DFT results

Formula  Symmetry  Case  Theory  Remark  Result
c-boron monoarsenide  -  Cr interstitial (Cr_i), uncharged defects, concentration 1×10^20 cm^-3  r²SCAN + T-matrix and Boltzmann transport  this method missed its lab check  defect contribution to the mean phonon scattering rate at 1.5 THz 0.47 ns⁻¹; defect contribution to the mean phonon scattering rate at 2 THz 1.7 ns⁻¹; defect contribution to the mean phonon scattering rate at 3 THz 19 ns⁻¹; defect contribution to the mean phonon scattering rate at 4 THz 160 ns⁻¹; defect contribution to the mean phonon scattering rate at 6 THz 120 ns⁻¹; defect contribution to the mean phonon scattering rate at 8 THz 88 ns⁻¹
rutile stannic oxide  P42/mnm  Si-on-Sn substitution (Si_Sn), uncharged defects, concentration 1×10^20 cm^-3  r²SCAN + T-matrix and Boltzmann transport  this method missed its lab check  defect contribution to the mean phonon scattering rate at 1.5 THz 0.91 ns⁻¹; defect contribution to the mean phonon scattering rate at 2 THz 2.8 ns⁻¹; defect contribution to the mean phonon scattering rate at 3 THz 16 ns⁻¹; defect contribution to the mean phonon scattering rate at 4 THz 44 ns⁻¹; defect contribution to the mean phonon scattering rate at 6 THz 92 ns⁻¹; defect contribution to the mean phonon scattering rate at 8 THz 110 ns⁻¹
zinc(II) oxide  -  F-on-O substitution (F_O), [defect] = 1×10²⁰ cm⁻³, q = +1, ignoring scattering from mobile carriers  PBEsol (partly with r²SCAN force constants) + T-matrix and Boltzmann transport  the same calculation in r2SCAN missed its lab check on dopants that give free carriers; the defect's scattering is probably a little low  defect contribution to the mean phonon scattering rate at 1.5 THz 0.64 ns⁻¹; defect contribution to the mean phonon scattering rate at 2 THz 3.9 ns⁻¹; defect contribution to the mean phonon scattering rate at 3 THz 31 ns⁻¹; defect contribution to the mean phonon scattering rate at 4 THz 23 ns⁻¹
cubic carbon  Fd-3m  substitutional As atom (As_C), [defect] = 1×10²⁰ cm⁻³, q = +1, ignoring scattering from mobile carriers  r²SCAN + T-matrix and Boltzmann transport  this method missed its lab check on dopants that give free carriers  defect contribution to the mean phonon scattering rate at 4 THz 1.7 ns⁻¹; defect contribution to the mean phonon scattering rate at 6 THz 16 ns⁻¹; defect contribution to the mean phonon scattering rate at 8 THz 230 ns⁻¹; defect contribution to the mean phonon scattering rate at 12 THz 150 ns⁻¹; defect contribution to the mean phonon scattering rate at 16 THz 87 ns⁻¹; defect contribution to the mean phonon scattering rate at 24 THz 88 ns⁻¹
indium(III) phosphide  -  Cu-on-In substitution (Cu_In), [defect] = 1×10²⁰ cm⁻³, q = -2, ignoring scattering from mobile carriers  PBEsol (partly with r²SCAN force constants) + T-matrix and Boltzmann transport  the same calculation in r2SCAN missed its lab check on dopants that give free carriers; the defect's scattering is probably a little low; the change in the bonds probably reaches beyond the atoms calculated  defect contribution to the mean phonon scattering rate at 0.5 THz 0.023 ns⁻¹; defect contribution to the mean phonon scattering rate at 1 THz 0.60 ns⁻¹; defect contribution to the mean phonon scattering rate at 1.5 THz 8.0 ns⁻¹; defect contribution to the mean phonon scattering rate at 2 THz 50 ns⁻¹; defect contribution to the mean phonon scattering rate at 3 THz 5.5 ns⁻¹
zinc-blende GeSi  F-43m  Ta on Si's site, ordered model, charge +1, Ta relaxed off the site, like an interstitial beside a vacancy, no free-carrier scattering, 1e20 defects/cm³  r²SCAN + T-matrix and Boltzmann transport  this method missed its lab check on dopants that give free carriers; the real, disordered material conducts heat much less well  defect contribution to the mean phonon scattering rate at 0.5 THz 0.079 ns⁻¹; defect contribution to the mean phonon scattering rate at 1 THz 1.6 ns⁻¹; defect contribution to the mean phonon scattering rate at 1.5 THz 17 ns⁻¹; defect contribution to the mean phonon scattering rate at 2 THz 140 ns⁻¹; defect contribution to the mean phonon scattering rate at 3 THz 140 ns⁻¹; defect contribution to the mean phonon scattering rate at 4 THz 180 ns⁻¹
4H-carborundum  -  F-on-C substitution (F_C), 4H polytype, hexagonal (h) C site, neutral, 1 unpaired electron, F relaxed off the site, 1e20 defects/cm³  r²SCAN + T-matrix and Boltzmann transport  this method missed its lab check; leaves out scattering by the defect's spin or reorientation; rough, as a distortion around the defect is nearly unstable  defect contribution to the mean phonon scattering rate at 2 THz 0.98 ns⁻¹; defect contribution to the mean phonon scattering rate at 3 THz 11 ns⁻¹; defect contribution to the mean phonon scattering rate at 4 THz 220 ns⁻¹; defect contribution to the mean phonon scattering rate at 6 THz 140 ns⁻¹; defect contribution to the mean phonon scattering rate at 8 THz 150 ns⁻¹; defect contribution to the mean phonon scattering rate at 12 THz 110 ns⁻¹
wurtzite AlN  P63mc  interstitial Zn, charge +2, no free-carrier scattering, 1e20 defects/cm³  r²SCAN + T-matrix and Boltzmann transport  this method missed its lab check on dopants that give free carriers; the defect's scattering is probably a little low  defect contribution to the mean phonon scattering rate at 2 THz 2.2 ns⁻¹; defect contribution to the mean phonon scattering rate at 3 THz 230 ns⁻¹; defect contribution to the mean phonon scattering rate at 4 THz 160 ns⁻¹; defect contribution to the mean phonon scattering rate at 6 THz 91 ns⁻¹; defect contribution to the mean phonon scattering rate at 8 THz 140 ns⁻¹; defect contribution to the mean phonon scattering rate at 12 THz 180 ns⁻¹